Calculated properties

Formula; Symmetry; Case; Method; Result
orthorhombic SnPd₂; -; indium on the tin site (In_Sn), sublattice concentration 1/8; DFT-PBEsol; density of states N(E) averaged over approximately EF ± 0.4 eV 0.341 states/eV per atom
orthorhombic InIr₄Ca₂Ge₃; C222; cobalt on the iridium site (Co_Ir) (site 1 of 3), sublattice concentration 1/12; r2SCAN+rVV10; ΔE_sub 0.99 eV
(0 1 0)-oriented orthorhombic NiPt₆Co₂ surface; Fmmm; 5.6 Å slab; DFT-PBEsol; E_surf 1.98 J m⁻²
tetragonal ordered Ba₀.₅Sr₀.₅Zn; P4/mmm; -; DFT-HSE06; density of states N(E) averaged over approximately EF ± 0.4 eV 0.661 states/eV per atom
TaRu5Si4; P4/mmm; (101) surface, 8.6 Å film; SG4; workfunction 4.57 eV
monoclinic WFeLaNaO₆; P2₁; lutetium on the lanthanum site (Lu_La), sublattice concentration 1/4; optB88-vdW; "density of states N(E) averaged over approximately EF ± 0.4 eV 0.291 states/eV per atom; spin polarization near EF -99.95 %; net spin magnetization integrated over the cell 16 μB; maximum atom-resolved spin moment 3.613 μB"
tetragonal Au₄Ir₁₂TaY₁₅; I4mm; -; DFT-r2SCAN; "lattice parameter a 6.842 Å; lattice parameter c 28.08 Å"
ZrCuSi2; P4/nmm; Au substituting for Cu, 1 in 8; DFT-PBEsol; ΔE_sub 0.38 eV